Computed values

PBEsol run on PNSe (space group I2_12_12_1) finished: E_form = -0.08 eV atom⁻¹
MACE-MPA-0 (machine-learned potential) run on W3Mo6MnCr2 (space group Imm2) finished: E_form = 0.06 eV atom⁻¹
r2SCAN+rVV10 run on Al4P2BiSb (space group P-4m2) (remark: doubtful: it includes the strain energy of another functional's geometry) finished: E_form = -0.31 eV atom⁻¹
PBEsol run on Mg2TiAl (space group P4/mmm) finished: E_form = -0.06 eV atom⁻¹
HSE06 run on Ti3Rh (space group Fm-3m) (remark: not the ground state; doubtful: the cells may be in different spin or electronic states, so their differences needn't come from the stated change) finished: E_form = -0.53 eV atom⁻¹
optB88-vdW run on ScTiAg8 (space group P4/m) finished: E_form = -0.10 eV atom⁻¹
LDA run on Cs2SrMnI5Br (space group I4mm) (remark: doubtful: it includes the strain energy of another functional's geometry) finished: E_form = -1.49 eV atom⁻¹
MS0 run on LaO2 (space group C2/m) (remark: doubtful: it includes the strain energy of another functional's geometry) finished: E_form = -3.18 eV atom⁻¹
SevenNet-0+D3(BJ) (machine-learned potential) run on KAl2F7 (space group Cmmm) finished: E_form = -3.34 eV atom⁻¹
vdW-DF3-opt2 run on SbSI (antimony sulphoiodide) (space group C2/m) finished: E_form = -0.54 eV atom⁻¹ [experiment: SbSI (phase not stated): formation enthalpy = -25.4 kcal/mol (vapour pressure measurement)]
rev-vdW-DF2 run on Sr3CaRh6Mg2 (space group R3m) (remark: doubtful: it includes the strain energy of another functional's geometry) finished: E_form = -0.32 eV atom⁻¹
HSE06 run on Mn3CoRu5Bi3 (space group Imm2) finished: E_form = -0.02 eV atom⁻¹